r²SCAN+rVV10 predicts that the etch step O3(g) → O (on 1 Ir) + O2 (on 2 Ir) (O3 breaking its O-O bond) on bare Ir(111) (1.02 nm² cell) (remark: not checked against measurements; its electronic state is in doubt) has a reaction energy with the separated reactants as the zero of energy of -3.96 eV.
optB88-vdW//r²SCAN+rVV10 gives the reaction Mo(cht)(CO)3 → Mo(cht)(CO)2* + CO (Mo(cht)(CO)3 = tricarbonyl(cycloheptatriene)molybdenum) at a full inhibitor layer of acetic acid (bound by AcOH + OH* → C2H3O2* + H2O; 3.4 per nm²) on a-SiO2 (4.1 OH/nm²) (1.45 nm² cell) (remark: not checked against measurements; a spectator ligand has slipped on or left its metal; one patch of a glass that a learned potential made; the slab has a lower form) a reaction energy before product desorption, relative to the separated reactants of 1.23 eV.